{"compound": "cubic Al8SbAs7", "space_group": "F-43m, No. 216", "system": "vanadium dopant on an Al site, ordered alloy, 16e site, 3 As + 1 Sb neighbours at a mean 2.49 Å", "method": "r2SCAN meta-GGA", "minimum V–As interatomic distance in charge state +1 [Å]": 2.43, "vanadium displacement from the lattice site in the +1 charge state [Å]": 0.14, "minimum V–As interatomic distance in charge state 0 [Å]": 2.47, "vanadium displacement from the lattice site in the 0 charge state [Å]": 0.08}
{"compound": "CuAu-ordered AlGaAs2", "space_group": "P-4m2, No. 115", "system": "vanadium dopant on an Al site, ordered alloy", "method": "DD-RSH-CAM", "minimum V–As interatomic distance in charge state 0 [Å]": 2.48, "vanadium displacement from the lattice site in the 0 charge state [Å]": 0.02, "minimum V–As interatomic distance in charge state -1 [Å]": 2.53, "vanadium displacement from the lattice site in the -1 charge state [Å]": 0.15}